Relaxed structures from a DFT study of As at the Σ3 (111)[1-10] symmetric tilt grain boundary in bcc Mo

They can include metastable forms and reference structures, such as a clean host or a free molecule. Learned potentials proposed many of the starting structures, and made any amorphous part.

A periodic cell (1 As and 119 Mo atoms), relaxed in r2SCAN with the first 20 atoms held:
120
Lattice="8.9117 0 0 4.4559 7.7178 0 0 0 27.8113" pbc="T T T"
Mo 3.343 1.931 0.007
Mo 7.799 1.931 0.007
Mo 5.571 5.79 0.007
Mo 10.027 5.79 0.007
Mo 1.059 0.777 1.217
Mo 5.514 0.777 1.217
Mo 3.287 4.636 1.217
Mo 7.742 4.636 1.217
Mo 5.517 3.34 1.918
Mo 9.973 3.34 1.918
Mo 7.745 7.199 1.918
Mo 12.201 7.199 1.918
Mo 5.622 3.091 25.906
Mo 10.078 3.091 25.906
Mo 7.85 6.95 25.906
Mo 12.306 6.95 25.906
Mo 1.17 0.511 26.603
Mo 5.626 0.511 26.603
Mo 3.398 4.37 26.603
Mo 7.854 4.37 26.603
Mo 3.286 2.066 2.859
Mo 7.741 2.065 2.859
Mo 5.514 5.925 2.859
Mo 9.97 5.924 2.86
Mo 1.062 0.774 3.793
Mo 5.518 0.773 3.792
Mo 3.29 4.633 3.791
Mo 7.747 4.633 3.792
Mo 5.516 3.355 4.682
Mo 9.972 3.355 4.683
Mo 7.743 7.212 4.682
Mo 12.2 7.213 4.682
Mo 3.289 2.067 5.586
Mo 7.744 2.067 5.585
Mo 5.516 5.925 5.587
Mo 9.972 5.925 5.588
Mo 1.062 0.782 6.508
Mo 5.517 0.783 6.507
Mo 3.289 4.639 6.509
Mo 7.745 4.639 6.508
Mo 5.518 3.355 7.422
Mo 9.973 3.355 7.417
Mo 7.745 7.217 7.417
Mo 12.203 7.217 7.418
Mo 3.294 2.073 8.341
Mo 7.743 2.073 8.341
Mo 5.518 5.928 8.338
Mo 9.974 5.931 8.337
Mo 1.063 0.786 9.244
Mo 5.517 0.79 9.242
Mo 3.293 4.645 9.242
Mo 7.743 4.646 9.241
Mo 5.52 3.36 10.143
Mo 9.978 3.353 10.125
Mo 7.747 7.207 10.123
Mo 12.207 7.206 10.125
Mo 3.311 2.09 11.07
Mo 7.727 2.089 11.065
Mo 5.519 5.917 11.071
Mo 9.977 5.934 11.068
Mo 1.07 0.777 11.983
Mo 5.522 0.778 11.977
Mo 3.297 4.636 12.028
Mo 7.752 4.64 12.014
Mo 9.97 3.333 12.685
Mo 7.744 7.233 12.704
Mo 12.213 7.241 12.701
Mo 5.528 3.364 12.834
Mo 3.355 1.931 13.892
Mo 7.769 1.938 13.886
Mo 5.567 5.848 13.867
Mo 10.027 5.78 13.93
Mo 10.075 3.094 15.109
Mo 7.866 6.91 15.124
Mo 12.277 6.911 15.12
As 5.609 3.009 15.246
Mo 1.159 0.514 15.778
Mo 5.619 0.466 15.845
Mo 3.392 4.362 15.814
Mo 7.843 4.357 15.817
Mo 3.402 1.783 16.731
Mo 7.838 1.786 16.728
Mo 5.62 5.639 16.731
Mo 10.074 5.629 16.785
Mo 10.075 3.072 17.69
Mo 7.834 6.936 17.695
Mo 12.314 6.935 17.694
Mo 5.62 3.073 17.763
Mo 1.165 0.504 18.542
Mo 5.622 0.488 18.588
Mo 3.388 4.359 18.582
Mo 7.855 4.358 18.584
Mo 3.39 1.786 19.488
Mo 7.853 1.786 19.489
Mo 10.077 5.646 19.482
Mo 5.622 5.65 19.487
Mo 5.622 3.074 20.421
Mo 10.079 3.071 20.402
Mo 7.844 6.937 20.401
Mo 12.311 6.935 20.401
Mo 1.167 0.502 21.312
Mo 5.623 0.503 21.318
Mo 3.396 4.361 21.317
Mo 7.85 4.361 21.317
Mo 3.398 1.789 22.233
Mo 7.851 1.789 22.231
Mo 5.624 5.645 22.233
Mo 10.08 5.647 22.231
Mo 5.625 3.076 23.149
Mo 10.08 3.075 23.14
Mo 7.852 6.935 23.139
Mo 12.309 6.935 23.14
Mo 1.167 0.513 24.029
Mo 5.623 0.512 24.031
Mo 3.395 4.372 24.031
Mo 7.851 4.372 24.031
Mo 3.396 1.789 24.967
Mo 7.856 1.789 24.967
Mo 10.081 5.649 24.963
Mo 5.627 5.652 24.965

A periodic cell (1 As and 119 Mo atoms), relaxed in r2SCAN with the first 20 atoms held:
120
Lattice="8.9117 0 0 4.4559 7.7178 0 0 0 27.8113" pbc="T T T"
Mo 3.343 1.931 0.007
Mo 7.799 1.931 0.007
Mo 5.571 5.79 0.007
Mo 10.027 5.79 0.007
Mo 1.059 0.777 1.217
Mo 5.514 0.777 1.217
Mo 3.287 4.636 1.217
Mo 7.742 4.636 1.217
Mo 5.517 3.34 1.918
Mo 9.973 3.34 1.918
Mo 7.745 7.199 1.918
Mo 12.201 7.199 1.918
Mo 5.622 3.091 25.906
Mo 10.078 3.091 25.906
Mo 7.85 6.95 25.906
Mo 12.306 6.95 25.906
Mo 1.17 0.511 26.603
Mo 5.626 0.511 26.603
Mo 3.398 4.37 26.603
Mo 7.854 4.37 26.603
Mo 3.281 2.063 2.855
Mo 7.741 2.062 2.855
Mo 5.511 5.925 2.857
Mo 9.967 5.922 2.859
Mo 1.058 0.769 3.793
Mo 5.514 0.769 3.791
Mo 3.286 4.629 3.792
Mo 7.742 4.629 3.791
Mo 5.51 3.348 4.672
Mo 9.966 3.348 4.682
Mo 7.737 7.208 4.682
Mo 12.195 7.208 4.682
Mo 3.282 2.06 5.588
Mo 7.735 2.061 5.587
Mo 5.509 5.917 5.59
Mo 9.964 5.919 5.59
Mo 1.052 0.773 6.51
Mo 5.508 0.774 6.505
Mo 3.281 4.631 6.503
Mo 7.735 4.632 6.504
Mo 5.507 3.345 7.4
Mo 9.962 3.34 7.419
Mo 7.732 7.208 7.42
Mo 12.194 7.209 7.42
Mo 3.274 2.059 8.334
Mo 7.737 2.058 8.335
Mo 5.505 5.923 8.332
Mo 9.961 5.92 8.338
Mo 5.504 0.767 9.241
Mo 3.268 4.638 9.234
Mo 7.736 4.635 9.238
Mo 1.05 0.77 9.28
Mo 5.505 3.342 10.057
Mo 9.958 3.327 10.127
Mo 7.729 7.202 10.13
Mo 12.196 7.206 10.127
Mo 9.951 5.918 11.035
Mo 3.281 2.064 11.09
Mo 7.728 2.06 11.092
Mo 5.502 5.909 11.095
Mo 1.055 0.756 12.046
Mo 5.507 0.762 12.002
Mo 3.256 4.638 11.976
Mo 7.734 4.627 11.998
As 5.464 3.355 12.575
Mo 9.956 3.368 12.696
Mo 7.755 7.184 12.707
Mo 12.158 7.183 12.703
Mo 3.346 1.928 13.933
Mo 5.566 5.751 13.943
Mo 10.022 5.792 13.891
Mo 7.837 1.9 13.951
Mo 5.642 3.091 14.992
Mo 10.101 3.07 15.117
Mo 7.835 6.944 15.132
Mo 12.35 6.937 15.125
Mo 1.177 0.522 15.843
Mo 5.634 0.518 15.79
Mo 3.403 4.375 15.844
Mo 7.864 4.374 15.818
Mo 3.432 1.803 16.751
Mo 7.849 1.803 16.752
Mo 5.639 5.63 16.76
Mo 10.093 5.657 16.753
Mo 5.637 3.082 17.681
Mo 10.086 3.089 17.702
Mo 7.863 6.948 17.697
Mo 12.314 6.951 17.698
Mo 1.181 0.51 18.579
Mo 5.636 0.511 18.581
Mo 3.409 4.365 18.581
Mo 7.864 4.365 18.581
Mo 3.409 1.8 19.482
Mo 7.859 1.8 19.484
Mo 5.634 5.654 19.482
Mo 10.09 5.657 19.486
Mo 5.633 3.083 20.4
Mo 10.089 3.082 20.405
Mo 7.86 6.942 20.405
Mo 12.319 6.941 20.405
Mo 1.176 0.509 21.315
Mo 5.631 0.51 21.313
Mo 3.405 4.368 21.315
Mo 7.859 4.368 21.314
Mo 3.404 1.793 22.236
Mo 7.858 1.793 22.235
Mo 5.631 5.651 22.236
Mo 10.088 5.651 22.234
Mo 5.631 3.08 23.142
Mo 10.086 3.08 23.141
Mo 7.859 6.939 23.139
Mo 12.314 6.94 23.14
Mo 1.171 0.515 24.029
Mo 5.627 0.514 24.031
Mo 3.399 4.375 24.03
Mo 7.855 4.375 24.031
Mo 3.4 1.792 24.964
Mo 7.857 1.793 24.965
Mo 5.628 5.652 24.963
Mo 10.084 5.652 24.963

A periodic cell (1 As and 120 Mo atoms), relaxed in r2SCAN with the first 20 atoms held:
121
Lattice="8.9117 0 0 4.4559 7.7178 0 0 0 27.8113" pbc="T T T"
Mo 3.343 1.931 0.007
Mo 7.799 1.931 0.007
Mo 5.571 5.79 0.007
Mo 10.027 5.79 0.007
Mo 1.059 0.777 1.217
Mo 5.514 0.777 1.217
Mo 3.287 4.636 1.217
Mo 7.742 4.636 1.217
Mo 5.517 3.34 1.918
Mo 9.973 3.34 1.918
Mo 7.745 7.199 1.918
Mo 12.201 7.199 1.918
Mo 5.622 3.091 25.906
Mo 10.078 3.091 25.906
Mo 7.85 6.95 25.906
Mo 12.306 6.95 25.906
Mo 1.17 0.511 26.603
Mo 5.626 0.511 26.603
Mo 3.398 4.37 26.603
Mo 7.854 4.37 26.603
Mo 3.288 2.059 2.839
Mo 7.742 2.059 2.838
Mo 5.515 5.917 2.838
Mo 9.97 5.918 2.836
Mo 1.064 0.763 3.768
Mo 5.52 0.762 3.77
Mo 3.292 4.621 3.77
Mo 7.748 4.621 3.77
Mo 5.518 3.338 4.648
Mo 9.974 3.342 4.644
Mo 7.75 7.195 4.644
Mo 12.198 7.195 4.643
Mo 3.294 2.048 5.544
Mo 7.744 2.048 5.543
Mo 5.519 5.902 5.544
Mo 9.975 5.905 5.543
Mo 1.065 0.756 6.44
Mo 5.521 0.757 6.463
Mo 3.293 4.616 6.463
Mo 7.748 4.616 6.463
Mo 5.523 3.327 7.37
Mo 9.978 3.338 7.358
Mo 7.758 7.182 7.356
Mo 12.198 7.181 7.357
Mo 3.301 2.042 8.264
Mo 7.746 2.042 8.263
Mo 5.523 5.89 8.266
Mo 9.979 5.897 8.277
Mo 1.069 0.75 9.064
Mo 5.524 0.737 9.184
Mo 3.291 4.608 9.187
Mo 7.759 4.609 9.185
Mo 7.771 7.161 10.049
Mo 5.529 3.308 10.069
Mo 9.983 3.339 10.053
Mo 12.194 7.159 10.052
Mo 3.328 2.044 10.964
Mo 7.729 2.042 10.959
Mo 5.526 5.846 10.968
Mo 9.986 5.879 11.042
Mo 1.069 0.751 11.585
Mo 5.532 0.724 11.942
Mo 7.755 4.583 11.948
Mo 3.313 4.581 11.954
Mo 7.763 7.15 12.647
Mo 5.538 3.279 12.675
Mo 9.99 3.297 12.68
Mo 12.217 7.15 12.66
As 1.098 0.633 13.911
Mo 3.405 1.968 13.914
Mo 7.719 1.979 13.887
Mo 5.57 5.692 13.938
Mo 10.022 5.788 13.912
Mo 5.594 3.146 15.146
Mo 7.832 6.994 15.144
Mo 10.057 3.138 15.178
Mo 12.285 6.996 15.158
Mo 5.606 0.571 15.868
Mo 3.376 4.42 15.882
Mo 7.829 4.417 15.875
Mo 1.163 0.54 16.238
Mo 10.064 5.701 16.781
Mo 3.414 1.851 16.86
Mo 7.804 1.853 16.855
Mo 5.611 5.665 16.863
Mo 5.609 3.123 17.754
Mo 10.066 3.14 17.773
Mo 7.862 6.968 17.77
Mo 12.275 6.971 17.772
Mo 5.614 0.535 18.637
Mo 3.378 4.405 18.639
Mo 7.848 4.404 18.637
Mo 1.159 0.54 18.759
Mo 10.072 5.685 19.546
Mo 3.393 1.829 19.559
Mo 7.837 1.83 19.559
Mo 5.616 5.678 19.558
Mo 5.617 3.107 20.452
Mo 10.072 3.116 20.466
Mo 7.854 6.961 20.465
Mo 12.293 6.961 20.466
Mo 1.163 0.528 21.382
Mo 5.619 0.529 21.359
Mo 3.391 4.389 21.36
Mo 7.846 4.389 21.36
Mo 3.396 1.81 22.278
Mo 7.845 1.81 22.278
Mo 5.621 5.664 22.279
Mo 10.076 5.668 22.279
Mo 5.622 3.092 23.175
Mo 10.078 3.096 23.179
Mo 7.853 6.949 23.18
Mo 12.303 6.949 23.179
Mo 1.165 0.524 24.055
Mo 5.621 0.524 24.052
Mo 3.393 4.383 24.052
Mo 7.849 4.382 24.052
Mo 3.398 1.798 24.984
Mo 7.852 1.798 24.984
Mo 5.625 5.656 24.985
Mo 10.081 5.657 24.986

A periodic cell (1 As and 119 Mo atoms), relaxed in r2SCAN with the first 20 atoms held:
120
Lattice="8.9117 0 0 4.4559 7.7178 0 0 0 27.8113" pbc="T T T"
Mo 3.343 1.931 0.007
Mo 7.799 1.931 0.007
Mo 5.571 5.79 0.007
Mo 10.027 5.79 0.007
Mo 1.059 0.777 1.217
Mo 5.514 0.777 1.217
Mo 3.287 4.636 1.217
Mo 7.742 4.636 1.217
Mo 5.517 3.34 1.918
Mo 9.973 3.34 1.918
Mo 7.745 7.199 1.918
Mo 12.201 7.199 1.918
Mo 5.622 3.091 25.906
Mo 10.078 3.091 25.906
Mo 7.85 6.95 25.906
Mo 12.306 6.95 25.906
Mo 1.17 0.511 26.603
Mo 5.626 0.511 26.603
Mo 3.398 4.37 26.603
Mo 7.854 4.37 26.603
Mo 3.286 2.066 2.859
Mo 7.74 2.066 2.858
Mo 5.513 5.923 2.859
Mo 9.969 5.924 2.862
Mo 1.061 0.772 3.783
Mo 5.517 0.771 3.788
Mo 3.288 4.633 3.789
Mo 7.746 4.634 3.788
Mo 5.514 3.353 4.684
Mo 9.97 3.351 4.683
Mo 7.74 7.213 4.684
Mo 12.201 7.213 4.685
Mo 3.287 2.065 5.581
Mo 7.741 2.066 5.581
Mo 5.514 5.922 5.583
Mo 9.97 5.923 5.586
Mo 1.058 0.782 6.502
Mo 5.515 0.774 6.505
Mo 3.282 4.64 6.506
Mo 7.748 4.641 6.505
Mo 5.514 3.354 7.413
Mo 9.971 3.357 7.404
Mo 7.746 7.21 7.401
Mo 12.195 7.209 7.402
Mo 3.299 2.075 8.322
Mo 7.731 2.075 8.318
Mo 5.515 5.915 8.325
Mo 9.971 5.927 8.364
Mo 1.06 0.777 9.179
Mo 5.514 0.771 9.23
Mo 3.28 4.646 9.236
Mo 7.75 4.647 9.232
Mo 5.518 3.346 10.118
Mo 9.972 3.343 10.116
Mo 7.742 7.208 10.111
Mo 12.204 7.208 10.111
Mo 3.32 2.087 11.037
Mo 7.709 2.089 11.023
Mo 5.515 5.898 11.059
Mo 9.97 5.932 11.11
As 1.051 0.806 11.891
Mo 5.52 0.748 12.018
Mo 3.29 4.63 12.007
Mo 7.755 4.635 12.01
Mo 5.525 3.33 12.693
Mo 9.978 3.329 12.698
Mo 7.7 7.222 12.667
Mo 12.243 7.213 12.672
Mo 3.35 1.932 13.945
Mo 7.818 1.914 13.929
Mo 10.022 5.789 13.921
Mo 5.57 5.713 13.973
Mo 5.623 3.061 15.116
Mo 10.08 3.089 15.133
Mo 7.838 6.934 15.086
Mo 12.308 6.929 15.098
Mo 1.163 0.51 15.877
Mo 5.619 0.504 15.858
Mo 3.39 4.369 15.868
Mo 7.846 4.369 15.859
Mo 3.393 1.783 16.773
Mo 7.853 1.784 16.77
Mo 5.623 5.645 16.775
Mo 10.076 5.652 16.754
Mo 5.621 3.08 17.71
Mo 10.075 3.083 17.716
Mo 7.849 6.938 17.705
Mo 12.303 6.939 17.709
Mo 1.167 0.502 18.58
Mo 5.624 0.499 18.591
Mo 3.392 4.363 18.595
Mo 7.855 4.362 18.594
Mo 3.397 1.792 19.502
Mo 7.849 1.792 19.502
Mo 5.624 5.649 19.501
Mo 10.079 5.651 19.5
Mo 5.623 3.077 20.417
Mo 10.08 3.074 20.418
Mo 7.849 6.938 20.414
Mo 12.31 6.938 20.415
Mo 1.169 0.504 21.326
Mo 5.624 0.504 21.326
Mo 3.396 4.364 21.326
Mo 7.852 4.365 21.326
Mo 3.398 1.788 22.244
Mo 7.852 1.788 22.243
Mo 5.625 5.647 22.244
Mo 10.081 5.649 22.241
Mo 5.626 3.077 23.149
Mo 10.082 3.078 23.149
Mo 7.854 6.936 23.151
Mo 12.309 6.936 23.15
Mo 1.167 0.513 24.033
Mo 5.624 0.513 24.033
Mo 3.395 4.372 24.033
Mo 7.853 4.371 24.033
Mo 3.399 1.792 24.968
Mo 7.854 1.792 24.968
Mo 5.627 5.65 24.969
Mo 10.082 5.651 24.97

A periodic cell (1 As and 119 Mo atoms), relaxed in r2SCAN with the first 20 atoms held:
120
Lattice="8.9117 0 0 4.4559 7.7178 0 0 0 27.8113" pbc="T T T"
Mo 3.343 1.931 0.007
Mo 7.799 1.931 0.007
Mo 5.571 5.79 0.007
Mo 10.027 5.79 0.007
Mo 1.059 0.777 1.217
Mo 5.514 0.777 1.217
Mo 3.287 4.636 1.217
Mo 7.742 4.636 1.217
Mo 5.517 3.34 1.918
Mo 9.973 3.34 1.918
Mo 7.745 7.199 1.918
Mo 12.201 7.199 1.918
Mo 5.622 3.091 25.906
Mo 10.078 3.091 25.906
Mo 7.85 6.95 25.906
Mo 12.306 6.95 25.906
Mo 1.17 0.511 26.603
Mo 5.626 0.511 26.603
Mo 3.398 4.37 26.603
Mo 7.854 4.37 26.603
Mo 3.284 2.063 2.854
Mo 7.74 2.064 2.854
Mo 5.512 5.922 2.855
Mo 9.969 5.923 2.853
Mo 1.06 0.77 3.789
Mo 5.516 0.769 3.789
Mo 3.287 4.629 3.79
Mo 7.744 4.629 3.789
Mo 5.512 3.349 4.673
Mo 9.968 3.349 4.672
Mo 7.741 7.207 4.673
Mo 12.195 7.207 4.672
Mo 3.283 2.06 5.578
Mo 7.739 2.06 5.578
Mo 5.511 5.918 5.578
Mo 9.967 5.917 5.581
Mo 1.055 0.773 6.496
Mo 5.511 0.773 6.496
Mo 3.283 4.632 6.496
Mo 7.74 4.632 6.496
Mo 5.511 3.346 7.405
Mo 9.967 3.343 7.408
Mo 7.736 7.207 7.404
Mo 12.197 7.208 7.405
Mo 3.284 2.063 8.32
Mo 7.737 2.063 8.32
Mo 5.51 5.918 8.32
Mo 9.967 5.919 8.321
Mo 1.053 0.773 9.242
Mo 5.509 0.769 9.227
Mo 3.279 4.635 9.23
Mo 7.739 4.636 9.229
Mo 5.512 3.34 10.112
Mo 9.967 3.341 10.116
Mo 7.741 7.197 10.107
Mo 12.194 7.197 10.112
Mo 3.278 2.062 11.048
Mo 7.737 2.062 11.045
Mo 5.508 5.923 11.053
Mo 9.967 5.915 11.069
Mo 1.058 0.763 11.944
Mo 5.513 0.762 11.954
Mo 3.282 4.625 11.963
Mo 7.744 4.624 11.963
Mo 9.963 3.332 12.736
Mo 5.505 3.352 12.704
Mo 7.748 7.198 12.694
Mo 12.19 7.204 12.715
Mo 3.363 1.942 13.871
Mo 7.741 1.962 13.854
Mo 5.569 5.819 13.898
Mo 10.028 5.781 13.905
Mo 5.62 3.103 15.126
Mo 7.843 6.963 15.129
Mo 12.333 6.978 15.144
Mo 10.078 3.04 15.154
Mo 5.626 0.52 15.819
Mo 3.381 4.389 15.804
Mo 7.866 4.384 15.812
As 1.186 0.486 15.931
Mo 10.09 5.652 16.714
Mo 3.433 1.815 16.781
Mo 7.833 1.813 16.767
Mo 5.631 5.613 16.801
Mo 5.628 3.093 17.704
Mo 10.085 3.087 17.71
Mo 7.852 6.95 17.707
Mo 12.316 6.949 17.71
Mo 1.174 0.513 18.644
Mo 5.631 0.503 18.587
Mo 3.394 4.374 18.594
Mo 7.868 4.373 18.591
Mo 3.413 1.805 19.499
Mo 7.847 1.805 19.497
Mo 5.63 5.645 19.504
Mo 10.086 5.659 19.458
Mo 5.63 3.083 20.409
Mo 10.085 3.087 20.421
Mo 7.861 6.94 20.419
Mo 12.31 6.94 20.42
Mo 1.175 0.509 21.32
Mo 5.629 0.505 21.315
Mo 3.396 4.372 21.317
Mo 7.863 4.372 21.317
Mo 3.403 1.794 22.24
Mo 7.856 1.793 22.239
Mo 5.63 5.652 22.241
Mo 10.085 5.653 22.236
Mo 5.629 3.081 23.138
Mo 10.085 3.078 23.139
Mo 7.855 6.94 23.139
Mo 12.315 6.941 23.138
Mo 1.17 0.517 24.04
Mo 5.626 0.514 24.034
Mo 3.396 4.375 24.035
Mo 7.856 4.375 24.034
Mo 3.401 1.794 24.963
Mo 7.855 1.794 24.963
Mo 5.628 5.651 24.964
Mo 10.084 5.651 24.962

A periodic cell (1 As and 119 Mo atoms), relaxed in r2SCAN with the first 20 atoms held:
120
Lattice="8.9117 0 0 4.4559 7.7178 0 0 0 27.8113" pbc="T T T"
Mo 3.343 1.931 0.007
Mo 7.799 1.931 0.007
Mo 5.571 5.79 0.007
Mo 10.027 5.79 0.007
Mo 1.059 0.777 1.217
Mo 5.514 0.777 1.217
Mo 3.287 4.636 1.217
Mo 7.742 4.636 1.217
Mo 5.517 3.34 1.918
Mo 9.973 3.34 1.918
Mo 7.745 7.199 1.918
Mo 12.201 7.199 1.918
Mo 5.622 3.091 25.906
Mo 10.078 3.091 25.906
Mo 7.85 6.95 25.906
Mo 12.306 6.95 25.906
Mo 1.17 0.511 26.603
Mo 5.626 0.511 26.603
Mo 3.398 4.37 26.603
Mo 7.854 4.37 26.603
Mo 3.283 2.064 2.859
Mo 7.739 2.064 2.856
Mo 5.511 5.924 2.857
Mo 9.967 5.924 2.856
Mo 1.057 0.772 3.79
Mo 5.513 0.771 3.789
Mo 3.285 4.632 3.79
Mo 7.74 4.631 3.79
Mo 5.508 3.352 4.676
Mo 9.962 3.352 4.676
Mo 7.736 7.209 4.677
Mo 12.191 7.211 4.676
Mo 3.277 2.065 5.579
Mo 7.734 2.062 5.582
Mo 5.504 5.923 5.581
Mo 9.963 5.923 5.581
Mo 1.053 0.78 6.5
Mo 5.5 0.78 6.501
Mo 3.277 4.633 6.499
Mo 7.732 4.637 6.502
Mo 5.504 3.352 7.409
Mo 9.959 3.352 7.409
Mo 7.731 7.211 7.406
Mo 12.186 7.211 7.415
Mo 3.274 2.067 8.329
Mo 7.73 2.065 8.321
Mo 5.499 5.928 8.322
Mo 9.959 5.928 8.321
Mo 1.047 0.782 9.237
Mo 5.496 0.782 9.24
Mo 3.272 4.635 9.233
Mo 7.729 4.637 9.231
Mo 5.519 3.353 10.112
Mo 9.94 3.354 10.113
Mo 7.731 7.188 10.113
Mo 12.181 7.214 10.121
Mo 5.501 5.926 11.047
Mo 3.269 2.069 11.071
Mo 7.726 2.071 11.062
Mo 9.951 5.926 11.052
Mo 3.272 4.651 11.941
Mo 1.034 0.768 11.961
Mo 5.506 0.769 11.981
Mo 7.736 4.62 12.017
Mo 9.964 3.35 12.696
Mo 5.495 3.359 12.683
Mo 7.722 7.195 12.663
Mo 12.185 7.199 12.693
As 3.344 1.942 13.909
Mo 7.786 1.885 13.915
Mo 5.524 5.805 13.912
Mo 10.047 5.802 13.912
Mo 5.625 3.064 15.143
Mo 7.849 6.937 15.124
Mo 12.297 6.937 15.127
Mo 10.058 3.073 15.158
Mo 3.388 4.369 15.837
Mo 7.839 4.376 15.806
Mo 1.15 0.494 15.865
Mo 5.631 0.492 15.88
Mo 3.393 1.779 16.751
Mo 7.848 1.786 16.775
Mo 5.621 5.639 16.763
Mo 10.074 5.638 16.769
Mo 5.632 3.088 17.71
Mo 10.059 3.086 17.71
Mo 7.844 6.917 17.709
Mo 12.305 6.928 17.701
Mo 1.168 0.5 18.587
Mo 5.619 0.5 18.589
Mo 3.393 4.352 18.584
Mo 7.848 4.358 18.593
Mo 3.393 1.788 19.492
Mo 7.849 1.785 19.501
Mo 5.619 5.648 19.501
Mo 10.079 5.648 19.5
Mo 5.622 3.073 20.414
Mo 10.077 3.073 20.415
Mo 7.85 6.932 20.413
Mo 12.306 6.932 20.407
Mo 1.171 0.504 21.322
Mo 5.619 0.504 21.323
Mo 3.394 4.356 21.32
Mo 7.851 4.36 21.32
Mo 3.396 1.785 22.243
Mo 7.851 1.785 22.241
Mo 5.623 5.646 22.24
Mo 10.081 5.647 22.24
Mo 5.625 3.076 23.146
Mo 10.081 3.075 23.145
Mo 7.852 6.933 23.147
Mo 12.309 6.933 23.146
Mo 1.166 0.51 24.033
Mo 5.623 0.511 24.033
Mo 3.395 4.371 24.033
Mo 7.851 4.37 24.032
Mo 3.398 1.79 24.964
Mo 7.854 1.79 24.965
Mo 10.082 5.65 24.966
Mo 5.626 5.65 24.966

A slab (1 As and 120 Mo atoms), relaxed in r2SCAN with the first 20 atoms held:
121
Lattice="8.9117 0 0 4.4559 7.7178 0 0 0 39.11" pbc="T T F"
Mo 5.629 3.098 18.113
Mo 10.085 3.098 18.113
Mo 7.857 6.957 18.113
Mo 12.313 6.957 18.113
Mo 1.177 0.522 18.783
Mo 5.633 0.522 18.783
Mo 3.405 4.381 18.783
Mo 7.861 4.381 18.783
Mo 3.335 1.945 20.019
Mo 7.791 1.945 20.019
Mo 5.563 5.804 20.019
Mo 10.019 5.804 20.019
Mo 1.04 0.786 21.205
Mo 5.496 0.786 21.205
Mo 3.268 4.644 21.205
Mo 7.724 4.644 21.205
Mo 5.498 3.351 21.928
Mo 9.954 3.351 21.928
Mo 7.726 7.21 21.928
Mo 12.182 7.21 21.928
Mo 3.405 1.799 6.501
Mo 7.861 1.799 6.501
Mo 5.633 5.658 6.501
Mo 10.088 5.658 6.501
Mo 5.633 3.09 7.222
Mo 10.089 3.09 7.222
Mo 7.861 6.949 7.222
Mo 12.317 6.949 7.222
Mo 1.177 0.516 7.931
Mo 5.633 0.516 7.931
Mo 3.405 4.375 7.931
Mo 7.861 4.375 7.932
Mo 3.405 1.804 8.953
Mo 7.861 1.804 8.953
Mo 5.633 5.663 8.953
Mo 10.089 5.663 8.953
Mo 5.633 3.09 9.84
Mo 10.089 3.09 9.84
Mo 7.861 6.949 9.84
Mo 12.317 6.948 9.84
Mo 1.177 0.519 10.788
Mo 5.633 0.519 10.788
Mo 3.405 4.378 10.788
Mo 7.861 4.378 10.788
Mo 3.405 1.806 11.69
Mo 7.861 1.806 11.69
Mo 5.633 5.665 11.69
Mo 10.089 5.665 11.69
Mo 5.634 3.089 12.614
Mo 10.09 3.089 12.614
Mo 7.862 6.948 12.614
Mo 12.318 6.948 12.614
Mo 1.178 0.516 13.509
Mo 5.634 0.516 13.509
Mo 3.406 4.375 13.509
Mo 7.862 4.375 13.509
Mo 3.406 1.801 14.42
Mo 7.862 1.801 14.42
Mo 5.634 5.66 14.42
Mo 10.09 5.66 14.42
Mo 5.635 3.089 15.319
Mo 10.091 3.089 15.319
Mo 7.863 6.948 15.319
Mo 12.319 6.948 15.32
Mo 1.176 0.524 16.22
Mo 5.632 0.524 16.22
Mo 3.404 4.383 16.22
Mo 7.859 4.383 16.22
Mo 3.407 1.802 17.153
Mo 7.863 1.802 17.153
Mo 5.635 5.66 17.153
Mo 10.091 5.66 17.153
Mo 3.266 2.073 22.866
Mo 7.722 2.074 22.865
Mo 5.494 5.932 22.865
Mo 9.949 5.932 22.865
Mo 1.042 0.781 23.797
Mo 5.498 0.781 23.797
Mo 3.27 4.641 23.797
Mo 7.725 4.641 23.795
Mo 5.495 3.359 24.684
Mo 9.949 3.359 24.684
Mo 7.722 7.216 24.684
Mo 12.178 7.218 24.683
Mo 3.266 2.071 25.579
Mo 7.722 2.071 25.585
Mo 5.494 5.929 25.585
Mo 9.95 5.929 25.586
Mo 1.032 0.78 26.495
Mo 5.501 0.78 26.495
Mo 7.723 4.642 26.498
Mo 3.267 4.65 26.495
Mo 5.495 3.357 27.409
Mo 9.951 3.357 27.409
Mo 7.723 7.216 27.409
Mo 12.179 7.216 27.418
Mo 3.266 2.071 28.289
Mo 7.722 2.068 28.334
Mo 5.492 5.932 28.334
Mo 9.953 5.932 28.334
Mo 1.03 0.778 29.257
Mo 5.503 0.777 29.257
Mo 7.723 4.642 29.261
Mo 3.267 4.65 29.258
Mo 5.501 3.359 30.144
Mo 9.944 3.36 30.144
Mo 7.723 7.206 30.145
Mo 12.179 7.213 30.2
Mo 3.268 2.066 30.965
Mo 7.723 2.077 31.162
Mo 5.502 5.919 31.163
Mo 9.944 5.919 31.162
Mo 1.043 0.784 31.921
Mo 5.492 0.783 31.92
Mo 3.267 4.635 31.924
Mo 7.722 4.641 31.893
Mo 5.487 3.344 32.628
Mo 9.957 3.346 32.628
Mo 7.723 7.221 32.627
Mo 12.179 7.212 32.655
As 3.263 2.074 33.575
